Calculated properties

Formula, Symmetry, Case, Theory, Remark, Result
CdZn3O4, P3m1, -, r2SCAN, -, lowest optical phonon frequency at Γ (imaginary shown as negative) 41.77 cm^-1; mean κ_lat (T = 300 K) 12.46 W m⁻¹ K⁻¹; phonon thermal conductivity κph in the plane normal to c at 300 K 15.29 W m⁻¹ K⁻¹; κph ∥ c at 300 K 6.814 W m⁻¹ K⁻¹; isotropic average of the lattice thermal conductivity tensor at 300 K in the absence of isotopic disorder 13.22 W m⁻¹ K⁻¹
PbCd5Te6, R3, -, PBEsol, -, lowest optical phonon frequency at Γ (imaginary shown as negative) 23.04 cm^-1
PdSbAs, Pmn21, +1.6% biaxial strain parallel to (001), SevenNet-0 (machine-learned potential), doubtful: it relaxed to a cell whose proportions differ from the given one's by over 8%, lowest optical phonon frequency at Γ (imaginary shown as negative) 31.36 cm^-1
tetradymite-type Bi2Se2Te, -, -, LDA, -, lowest optical phonon frequency at Γ (imaginary shown as negative) 49.59 cm^-1
TiFe2Co2Au, Imm2, -1% biaxial strain in the (001) plane, PBEsol, doubtful, lowest optical phonon frequency at Γ (imaginary shown as negative) 134.0 cm^-1
ditantalum silicide (Ta2Si), I4/mcm, "+2.4% strain along the [100] axis, no transverse cell relaxation", PBEsol, -, lowest optical phonon frequency at Γ (imaginary shown as negative) 105.7 cm^-1
ScHf4Ti, Amm2, -, r2SCAN, -, lowest optical phonon frequency at Γ (imaginary shown as negative) 93.66 cm^-1
LiYCl4, C2/m, uniaxially strained by +2% along [010], rVV10, -, lowest optical phonon frequency at Γ (imaginary shown as negative) 66.40 cm^-1
ScCoH6, R-3m, -, PBEsol, -, lowest optical phonon frequency at Γ (imaginary shown as negative) -30.33 cm^-1
ScPt8, I4/mmm, -, PBEsol, -, lowest optical phonon frequency at Γ (imaginary shown as negative) 97.22 cm^-1
PdGeS4, P2/m, -, LDA, -, lowest optical phonon frequency at Γ (imaginary shown as negative) 119.7 cm^-1
SrCuTeF, P4/nmm, "+2.4% strain along the [100] axis, no transverse cell relaxation", r2SCAN, -, lowest optical phonon frequency at Γ (imaginary shown as negative) -28.91 cm^-1; average high-frequency dielectric constant 6.029; directionally averaged long-wavelength refractive index 2.455